First-principles data

Calculations on the reaction SiH3(nBu) → SiH2(nBu)* + H* (with one of the surface's OH pulled off it and onto the Si in the product's settled form, so that the unit has no bond to the surface; SiH3(nBu) = butylsilane) on OH-terminated amorphous HfO2 (6.7 OH nm⁻²) (slab cell with a surface area of 1.19 nm²) with r²SCAN+rVV10 (remark: not checked against measurements; a product has no bond to the surface, and might desorb; one patch of a glass that a learned potential made) yield a reaction energy (from the separated reactants to the adsorbed products, with the surface annealed) of -0.22 eV.